First-principles data

compound & space group & theory & result \\
\hline
Cs$_2$ScPuBr$_6$ & Fm$\bar{3}$m, No. 225 & r²SCAN+rVV10 & scandium site moment 0.63 μB; plutonium site moment 5.43 μB \\
Y$_3$Mg$_3$Ir$_2$Pd & P$\bar{6}$2m, No. 189 & DFT (r2SCAN) & partial DOS of Y 4d states at E$_F$ per eV and Y atom 0.86; partial DOS of Ir 5d states at E$_F$ per eV and Ir atom 0.38; partial DOS of Pd 4d states at E$_F$ per eV and Pd atom 0.10 \\
Na$_2$Co(CO$_3$)$_2$ & P$\bar{1}$, No. 2 & r²SCAN+U & n(Co 3d) per atom summed over filled states 7.2; VBM-referenced center of mass of the occupied Co 3d partial DOS -2.48 eV; n(C 2p) per atom summed over filled states 1.4; VBM-referenced center of mass of the occupied C 2p partial DOS -6.62 eV; n(O 2p) per atom summed over filled states 4.9; VBM-referenced center of mass of the occupied O 2p partial DOS -3.73 eV \\
BaLaBS$_4$ & P2$_1$/m, No. 11 & DFT (r2SCAN) & elastic constant C$_{11}$ 75.1 GPa; elastic constant C$_{12}$ 25.3 GPa; elastic constant C$_{13}$ 33.7 GPa; elastic constant C$_{22}$ 88.3 GPa; elastic constant C$_{23}$ 30.9 GPa; elastic constant C$_{33}$ 93.8 GPa \\
Fr$_2$CaSnCl$_6$ & Fm$\bar{3}$m, No. 225 & r²SCAN+rVV10 & electron band mass 0.75 m_e \\
Na$_2$NiCl$_2$F$_2$ & C2/m, No. 12 & r²SCAN+U & effective density of states for holes at room temperature 7.5e+19 per cm³; energy offset ΔE to the next same-spin valence band 0.10 eV; energy distance to the opposite-spin VBM 0.33 eV \\
B$_2$TeO$_6$ & P2$_1$/c, No. 14 & DFT (r2SCAN) & average volume of boron atoms by Bader partitioning 1.7 Å^3; average volume of tellurium atoms by Bader partitioning 8.5 Å^3; average volume of oxygen atoms by Bader partitioning 16.9 Å^3 \\
T-50 elemental boron & - & DFT (r2SCAN) & smallest boron–boron separation d$_{min}$ 1.70 Å \\
AgSeCl$_5$ & C2/c, No. 15 & r²SCAN+rVV10 & m$_e$* (DOS) 5.0 m_e; effective density of states for electrons at room temperature 2.8e+20 per cm³; CB1–CB2 separation 0.10 eV; hole eff. mass 1.4 m_e; hole density-of-states effective mass 3.2 m_e; effective density of states for holes at room temperature 1.4e+20 per cm³ \\
BaAlH$_4$I & C2/m, No. 12 & hybrid DFT (HSE06) & computed E$_{gap}$ 4.04 eV \\
IrP$_3$O$_9$ & Cc, No. 9 & DFT (r2SCAN) & m* of holes at 12° from the normal to (100) 2.3 m_e; effective mass of holes in the b direction 17 m_e; effective hole mass along a direction tilted 12° from the c axis 19 m_e \\
Mo2CrB2 & P4/mbm & DFT (r2SCAN) & g(E$_F$) 0.44 per eV per atom \\